{"compound": "Bi substitutional at the Cl site of freestanding single-layer BiOCl", "method": "dielectric-dependent range-separated hybrid r2SCAN", "remark": "a further charge may be stable", "highest stable charge [e]": 2, "lowest stable charge [e]": -2}